{"formula": "tetragonal GaZn2NiLa", "sg": "P4/mmm", "xc": "DFT (r2SCAN)", "mean La Bader volume [Å^3]": 24.2, "mean Ni Bader volume [Å^3]": 14.7, "mean Zn Bader volume [Å^3]": 18.3, "mean Ga Bader volume [Å^3]": 20.4}